formula  space group  system  theory  remark  result
AlGa2Li3S6  C2, No. 5  ultrathin sheet, 2 layers thick  PBE+D3(BJ)  -  avg. NN distance rNN 2.325 Å; vertical distance between the top and bottom atoms 7.674 Å; avg. interlayer spacing 5.012 Å
CdZnSeTe  P1  Cu substituting for Zn (next to 1 Se and 3 Te), 1 in 6  r2SCAN+D3(BJ)-ATM+SOC  doubtful: it includes the strain energy of another functional's geometry  substitutional energy 1.2 eV
S2Zr  -  neutral sulfur antisite on the zirconium site (S_Zr) in a sheet, cell size N_atoms = 36  LDA  doubtful  CBM depth below vacuum 5.3 eV
ordered Ga0.8Al0.2P0.2Sb0.8  Cm, No. 8  neutral fluorine interstitial (F_i), cell size N_atoms = 30  GGA-PBE  -  greatest distance moved by any host atom 0.472 Å
ordered Cd0.5Zn0.5Cl2  -  ultrathin sheet  WC  -  ionization energy 8.0 eV
CrSn2  -  thin film exposing the (0001) face, ~7 Å thick  GGA-PBE  -  calculated bandgap energy 0.0 eV
ordered Mg1.5Zn0.5SnO4  Pm, No. 6  -  r²SCAN  doubtful: it includes the strain energy of another functional's geometry  alloy formation enthalpy from the Pbam parent compounds Mg2SnO4 and Zn2SnO4 7.577 meV atom⁻¹
CuInO2  P3m1  -  GGA-PBE  -  a-axis length 3.477 Å; lattice parameter c 5.496 Å; density ρ 6.072 g/cm3; avg. NN distance rNN 2.086 Å; minimum interatomic distance 2.035 Å
CsRbNi2Cl6  P-6m2  -  r2SCAN+rVV10  -  average volume per atom 25 Å³ per atom
HfTiS6  Pm  sheet, 2 layers  PBE+D3(BJ)  -  cleaving energy 0.4 J m-2
AgNaO6Rb2Ti2  C2, No. 5  -  HSE03  -  calculated bandgap energy 3.8 eV
InO4ScZn  R3m, No. 160  neutral missing scandium atom (v_Sc), cell size N_atoms = 28  LDA  -  average nearest-neighbor outward relaxation at the defect site 0.169 Å; greatest distance moved by any host atom 0.420 Å
ordered Cd0.5Zn0.5O(11-20) surface  R3m, No. 160  film 3.4 angstroms in thickness  HSE  -  ionization energy 6.4 eV
Si2TeS3  C2  -  mBJ  doubtful  hole conductivity effective mass (directional harmonic mean) 2.477 m0
cubic BaO3Zr  Pm-3m, No. 221  nitrogen atom occupying an oxygen lattice site (N_O), x_N = 8.33%  GGA-PBEsol  -  a-axis length 4.202 Å; avg. dopant–NN distance (2 neighbors) 2.125 Å; relative variation of the volume per atom 0.827 %
α-cristobalite-like CO2(100) surface  P41212, No. 92  film 6.1 angstroms in thickness  LDA  doubtful: it includes the strain energy of another functional's geometry  surface energy per unit area 0.4 J m-2